DFT (r2SCAN) gives GaAlSe3 (space group R-3) a computed minimum direct band gap of 0.805 eV.